Computed values

compound & case & theory & remark & result \\
\hline
amorphous SiO2 with 4.1 F per nm² & etch step (*O)2SiF2 + Cl2(g) → (*O)SiClF2 + *OCl (Cl2 breaking the Si-O back bond; once the site has reacted with 1 HF), at a site where one Si atom starts bonded to F at 1.56, F at 1.57, O at 1.60, O at 1.60 Å, 1.45 nm² cell & r2SCAN+rVV10 & one patch of a glass that a learned potential made; one site of one small amorphous model; the surface is metastable, as it has a lower form & ZPVE correction to the activation barrier from the adsorbed state -0.02 eV; ZPVE correction to the saddle-point energy relative to isolated reactants 0.00 eV; zero-point correction to the adsorption energy before reaction 0.02 eV; zero-point contribution to the reaction energy, referenced to the separated reactants and taken to the product 0.01 eV \\
otherwise H-covered Ge(001) with a (2×1) reconstruction & reaction GeH3Cl(g) → GeH3* + Cl* (dissociative adsorption) at the two atoms of one dimer (bare Ge and bare Ge), in-plane supercell area 2.56 nm² & r2SCAN+rVV10 & - & difference in zero-point energy between the transition state and the adsorbed state -0.02 eV; ΔE$_{ZPE}$ of the TS with respect to the separated reactants 0.01 eV; zero-point energy correction to the adsorption energy before reaction 0.03 eV; ΔE$_{ZPE}$ of the product state, referenced to the separated reactants 0.01 eV \\
fluorinated (111)-oriented slab of bixbyite In$_2$O$_3$ with 3.4 × 10¹⁴ fluorine atoms per cm² & ligand transfer F* + AlH(CH3)2 → H* + AlF(CH3)2, which hands H to a top In atom (originally bonded to 3 O and 3 F), 1.78 nm² slab cell & r2SCAN+rVV10 & the reagent may bind far more strongly at the surface's O & ZPVE correction to the activation barrier from the adsorbed state -0.04 eV; zero-point correction to the adsorption energy before reaction 0.1 eV \\